crystal; space group; system; method; remark; result
vanadium aluminum carbide (V2AlC); #194; nickel substituting for aluminum; optB86b-vdW on r²SCAN geometries; not checked against measurements; dissolution energy of Ni with elemental bulk Ni and Al as reference states 0.74 eV
nickel disilicide (NiSi2); #225; antimony in an interstitial position; RPBE on r²SCAN geometries; "not checked against measurements; it pushes an atom of Si off its site"; heat of solution of Sb from bulk antimony 5.21 eV
interstitial Ga in amorphous HfO2; -; q = +1, midgap Fermi level, mean over the most stable site in each supercell; DD-PBE0 on r²SCAN geometries; "not checked against measurements; a learned potential made the glass; the glass settled further in some cells"; dissolution energy with respect to a free Ga atom -1.82 eV
cobalt (Co); #225; vacancy-trapped sulfur, ferromagnetic phase, 12 Co in the first shell of S, counting vacancy creation, S2 gas as the sulfur source; r²SCAN on rescaled RPBE geometries; "not checked against measurements; this functional tends to overestimate metals' moments"; energy of solution ΔE_sol (ZPE not included) 0.57 eV